At the r2SCAN+rVV10 level, HfS2Cl2 in C2/m shows a hole DOS mass mdh of 8.3 m_e, a Nv at 300 K of 6e+20 cm⁻³ and a valence-band separation Ev1 − Ev2 of 0.66 eV. At the r2SCAN level, orthorhombic AuIr₅Y₆ in No. 71 shows a mean atoms-in-molecules (AIM) basin volume for Y of 13.9 Å^3, a mean atoms-in-molecules (AIM) basin volume for Ir of 27.1 Å^3 and a mean atoms-in-molecules (AIM) basin volume for Au of 25.8 Å^3.